1. rhombohedral KNbO3 [R3m], Se substituting for Nb, 1 in 9: N12 (remark: doubtful: it includes the strain energy of another functional's geometry) substitutional energy 8.6 eV
2. trigonal Hf₂Sn₂S₃Se₅ [#156], arsenic incorporated on the selenium sublattice (site 3 of 5), 1 in 15: LDA (remark: doubtful: it includes the strain energy of another functional's geometry) substitutional energy 1.9 eV
3. tetragonal Yb₂MnSe₄ [#141], bismuth incorporated on the manganese sublattice, 1 in 4: PBEsol (remark: doubtful) substitutional energy 0.0 eV
4. monoclinic CaGa₄O₇ [#15], mercury incorporated on the gallium sublattice (site 2 of 2), 1 in 8: SOGGA11 (remark: doubtful: it includes the strain energy of another functional's geometry) substitutional energy 5.9 eV
5. orthorhombic LaTaN₂O [#42], sulfur incorporated on the nitrogen sublattice (4-fold site), 1 in 12: PET-OMAD-S (machine-learned potential) substitutional energy -0.1 eV
6. In2Ge2O7 [Fd-3m], Mn substituting for Ge, 1 in 8: PBEsol substitutional energy 0.0 eV
7. tetragonal Y₂BiO₂ [#139], sulfur incorporated on the oxygen sublattice, 1 in 10: PBEsol substitutional energy 4.9 eV
8. eta2-AlCu, germanium incorporated on the copper sublattice (site 3 of 3), 1 in 15: HSE06 substitutional energy 1.9 eV
9. Sr2V2O7 [C2/m], Ti substituting for V, 1 in 6: r2SCAN substitutional energy 1.3 eV
10. rhombohedral Cd₆S₅Se [#146], indium incorporated on the cadmium sublattice (site 1 of 4), 1 in 12: r2SCAN+D4 (remark: doubtful) substitutional energy 1.1 eV
11. trigonal CaPdSn [#157], silver incorporated on the palladium sublattice (next to 6 Ca and 3 Sn), 1 in 9: MACE-MPA-0 (machine-learned potential) substitutional energy 0.9 eV
12. monoclinic Cu₂HgGeSSe₃ [#8], zinc incorporated on the copper sublattice, 1 in 8: optB88-vdW (remark: doubtful: it includes the strain energy of another functional's geometry) substitutional energy -0.4 eV
13. trigonal Mo₃ReS₄Se₄ [#156], tellurium incorporated on the selenium sublattice (site 3 of 4), 1 in 12: HSE06+D3(BJ) substitutional energy 0.8 eV
14. hexagonal Pt₂Si₃ [#194], titanium incorporated on the silicon sublattice (4-fold site), 1 in 18: HSE06 (remark: doubtful: it includes the strain energy of another functional's geometry) substitutional energy -0.6 eV
15. tetragonal SrScP [#129], boron incorporated on the phosphorus sublattice, 1 in 8: r2SCAN substitutional energy 3.1 eV
16. rhombohedral Rb₄PtAs₂ [#166], tellurium incorporated on the arsenic sublattice, 1 in 8: PBEsol substitutional energy -1.3 eV